Computed values

[LDA (VWN)] tetragonal W2GeSi3 (P4/mmm): electronic density of states near the Fermi level (within about 0.4 eV) = 0.172 states/eV per atom
[DFT (r2SCAN)] SrMg2AsP (P3m1), 1 + 1 superlattice: hole conductivity effective mass (directional harmonic mean) = 0.339 m_0, highest Γ-point phonon frequency of the simulation cell = 302.8 cm^-1
[MACE-MPA-0 (machine-learned potential)] orthorhombic AuCu2Ir6Ta3 (Immm): Voigt–Reuss–Hill shear modulus = 108.5 GPa, VRH-averaged elastic modulus E = 287.1 GPa, highest Γ-point phonon frequency of the simulation cell = 185.9 cm^-1, formation energy referenced to the I4/mmm phases of TaIr2Cu and TaIr2Au = -1.634 meV per atom, VRH Poisson's ratio = 0.324, longitudinal wave speed c_L in a polycrystal = 4.724 km/s
[r2SCAN0] Na3Ag3Sb2 (R-3m), +2% uniaxial strain along [0001]: average volume per atom = 26.4 Å³/atom